surface reaction CH₃CHC(O)CHCCC* + O* ⟶ CH₂CHC(O)CHCCC* + OH* on the Ir(211) slab | harmonic transition-state theory on rev-vdW-DF2 (remark: this method missed its lab check on barriers) | log10 of the forward rate constant in site⁻¹ s⁻¹ at 200 °C and unit coverages -6.9 | log10 of the forward rate constant in site⁻¹ s⁻¹ at 300 °C and unit coverages -3.5 | log10 of the forward rate constant in site⁻¹ s⁻¹ at 400 °C and unit coverages -1.1 | log10 of the reverse rate coefficient in s⁻¹ per surface site at 300 °C, for unit coverages of the reacting species -5.0
the reaction CH3CH2C(O)CHCHCHCH* + O* → CH3CH2C(O)CHCHCHC* + OH* on Ru(0001) | harmonic transition-state theory on optB88-vdW//rev-vdW-DF2 (remark: the same calculation in rev-vdW-DF2 missed its lab check on barriers) | log10 of the forward rate constant in site⁻¹ s⁻¹ at 200 °C and unit coverages -2.1 | log10 of the forward rate constant in site⁻¹ s⁻¹ at 300 °C and unit coverages 0.6 | log10 of the forward rate constant in site⁻¹ s⁻¹ at 400 °C and unit coverages 2.5 | log10 of the reverse rate coefficient in s⁻¹ per surface site at 300 °C, for unit coverages of the reacting species 3.9
the reaction BH3* → BH2* + H* on Mo(321) | harmonic transition-state theory on rev-vdW-DF2 (remark: this method missed its lab check on barriers) | 200 °C forward rate constant, log10(k/s⁻¹) 13.0 | 300 °C forward rate constant, log10(k/s⁻¹) 13.1 | 400 °C forward rate constant, log10(k/s⁻¹) 13.1 | log10 of the reverse rate coefficient in s⁻¹ per surface site at 300 °C, for unit coverages of the reacting species 7.2 | log₁₀ of the surface reaction probability per collision from the gas phase at 300 °C 0.0
the reaction PF3* → PF2* + F* on Rh(111) | harmonic transition-state theory on RPBE//rev-vdW-DF2 | 200 °C forward rate constant, log10(k/s⁻¹) 0.5 | 300 °C forward rate constant, log10(k/s⁻¹) 2.7 | 400 °C forward rate constant, log10(k/s⁻¹) 4.2 | log10 of the reverse rate coefficient in s⁻¹ per surface site at 300 °C, for unit coverages of the reacting species 7.5 | log₁₀ of the surface reaction probability per collision from the gas phase at 300 °C -4.1